First-principles data

tetragonal W5Si3 (I4/mcm, tetragonal), W5Si3-type, (110)[1-11] shear, other stress components relaxed by r2SCAN → ρv² of the slowest elastic wave under 21% shear strain 25.5 GPa